1. LaCrF6(001) surface in Fm-3m, slab thickness = 12.6 Å: HSE12s maximum local spin moment 2.601 μB
2. Sc4RuRh2Sn in R-3m, v_{Sc} (q = 0) (11-fold site), periodic cell with 32 atoms: DFT (PBEsol) DOS near EF (about ±0.4 eV) 0.551 states/eV per atom
3. Mg4IrPtAl2 in P-6m2: hybrid DFT (HSE06) DOS near EF (about ±0.4 eV) 0.396 states/eV per atom
4. Sr2SiO4 in Fddd, (001) surface, 12.9 Å film: HISS (remark: doubtful: it includes the strain energy of another functional's geometry) surface energy 0.78 J/m2
5. beta-moly disilicide, Pb_{Si}, site fraction 1/18: SCAN (remark: doubtful: it includes the strain energy of another functional's geometry) substitutional energy 3.64 eV
6. IrPd2Sn4, (10-11)-cut slab, ca. 11 Å thick, in the ordered crystal's own setting, outermost Sn sites occupied by Ge: DFT (PBEsol) DOS near EF (about ±0.2 eV) 0.399 states/eV per atom
7. CuInSiTe4 in I-4, Se_{Te}, site fraction 1/20: r2SCAN+SOC (remark: doubtful: it includes the strain energy of another functional's geometry) substitutional energy -0.43 eV
8. Y3NiZn2 in P2/m: HISS DOS near EF (about ±0.4 eV) 0.500 states/eV per atom
9. La2Pd3InSn4 in P-4m2, v_{Sn} (q = 0) (site 3 of 3), periodic cell with 30 atoms: DFT (PBEsol) DOS near EF (about ±0.4 eV) 0.494 states/eV per atom
10. CaMn4Ge6(001) surface in I-42m, slab thickness = 8.7 Å: HSEsol DOS near EF (about ±0.2 eV) 0.383 states/eV per atom, spin polarization around the Fermi energy -33.59 %, maximum local spin moment 3.498 μB
11. BaAuSn(100) surface in Imm2, slab thickness = 4.9 Å: DFT (r2SCAN) valence band maximum below the vacuum level 2.83 eV
12. Zr3SnTe8 in P6_3mc, v_{Zr} (q = 0), periodic cell with 24 atoms: DFT (PBEsol) DOS near EF (about ±0.4 eV) 0.402 states/eV per atom
13. Sc6ZnIn in P4/mmm, Cd substituting for Zn, 1 in 4: DFT-LDA DOS near EF (about ±0.4 eV) 1.433 states/eV per atom
14. Sc3Rh2Cu in P2/m: DFT (r2SCAN) V/N 16.8 Å³/atom
15. Ti6C5O in C2/m, v_{C} (q = 0) (site 3 of 3), 36-atom cell, μi = μi(pure element): DFT (r2SCAN) energy of formation 1.26 eV
16. Co2AgCu(100) surface in I4/mmm, slab thickness = 3.6 Å: DFT (PBEsol) DOS near EF (about ±0.2 eV) 0.999 states/eV per atom, maximum local spin moment 1.852 μB
17. V4Mo5(110) surface in I4/mmm, slab thickness = 12.9 Å: SCAN+rVV10 calculated bandgap energy 0.00 eV
18. La3Ag4Sn2Ge2 in C2/m, Al_{Sn}, site fraction 1/6: DFT (PBEsol) DOS near EF (about ±0.4 eV) 0.354 states/eV per atom
19. CrZrCN in R3m: WC (remark: not the ground state) DOS near EF (about ±0.4 eV) 0.462 states/eV per atom, spin polarization around the Fermi energy 55.19 %, maximum local spin moment 2.332 μB
20. cubic SrTiO3 in Pm-3m, Si substituting for O, 1 in 24: DFT (PBEsol) (remark: doubtful: the moment doesn't fit the electron count, so bands are partly filled on this k-mesh) calculated largest energy gap near the Fermi level 0.810 eV, calculated HOMO-LUMO energy gap ΔEHL 0.000 eV [observed: undoped SrTiO3 (cubic perovskite, Pm-3m): band gap = 3.2 eV]
21. CsEuS2(11-20) surface in R-3m, slab thickness = 8.3 Å: DFT (PBEsol) maximum local spin moment 6.278 μB
22. ScClI2 in C2/m: PET-OMat-S+D3(BJ) (machine-learned potential) Hill-averaged shear modulus GH 6.50 GPa, polycrystalline Young's modulus (Hill) 16.66 GPa, ν (Hill average) 0.282
23. MnFe2Ni3 in Amm2: BEEF-vdW DOS near EF (about ±0.2 eV) 1.102 states/eV per atom, spin polarization around the Fermi energy -28.41 %, maximum local spin moment 2.712 μB
24. FeCoNi4S8 in I-4m2, Bi_{S} (next to 1 Co and 3 Ni), site fraction 1/16: hybrid DFT (HSE06) DOS near EF (about ±0.4 eV) 0.335 states/eV per atom